DFT results

Formula & Space group & Functional & Remark & Calculated VBM–CBM gap [eV] & expt. \\
\hline
Al3B & P-6m2, no. 187 & r2SCAN & - & 0.0 & - \\
P2O5 & Pmn21 & HSE06 & - & 7.3 & P2O5 (amorphous): optical gap = 8.6 eV (UV absorption edge) \\
TiLa2O5 & Cmc2_1, no. 36 & r2SCAN & - & 3.5 & - \\
MgAgLiSiS4 & Pc, no. 7 & r2SCANh & - & 3.9 & - \\
VPbCsSe4 & P2_1/c, no. 14 & HSE06 & - & 2.1 & - \\
AuPO3 & Pnna & r2SCAN & - & 2.1 & - \\
Ru12Er2Sr3O36 & Pm, no. 6 & r2SCAN & 4f levels left out & 0.4 & - \\
CaFe2C4O12 & P-1, no. 2 & r2SCAN & - & 1.6 & - \\